1. KLiZnO2 (potassium lithium zinc oxide) (space group No. 119): r2SCAN+rVV10 density 3.68 g/cm³, energy above competing phases 33 meV/atom, cohesive energy 3.70 eV/atom
2. Cs2K2TiO4 (space group I-42m): HSE06 theoretical least direct gap 4.27 eV